DFT results

1. SnSi5C6 [R3], carbon-site boron (site 4 of 4), site fraction 1/12: PBE+D3 (remark: doubtful: it includes the strain energy of another functional's geometry) substitution energy E_sub 1.45 eV
2. ordered Sn0.25Ge0.75 [R3m], germanium-site indium (next to 1 Ge and 3 Sn), site fraction 1/21: r²SCAN substitution energy E_sub 0.73 eV
3. NbZrS3Te [P3m1], zirconium-site aluminum, site fraction 1/4: SevenNet-0 (machine-learned potential) (remark: doubtful: it includes the strain energy of another functional's geometry) substitution energy E_sub 1.12 eV
4. InGaTe2 [R-3m], Pb substituting for In, 1 in 13: PET-MAD-S 1.6 (machine-learned potential) substitution energy E_sub 0.01 eV